Q: What does hybrid DFT (HSE06) give for S on O's site in HfZrO4 (Pc) (polar orthorhombic phase, Hf and Zr in alternate (001) planes, charge +3, spin 1/2, on the O site with 2 Hf and 1 Zr at a mean 2.11 Å, about C1 symmetry, nucleus: S with 1 O at 1.64 Å, 1 Zr at 2.46 Å and 3 Hf at 2.51 to 3.03 Å, part of the defect and with the most spin) (remark: this charge is never the stable one; the isotropic part lacks core polarization)?
A: The isotropic ³³S hyperfine coupling a is 115 MHz and the axial ³³S hyperfine coupling b (A∥ = a + 2b) is 47.5 MHz.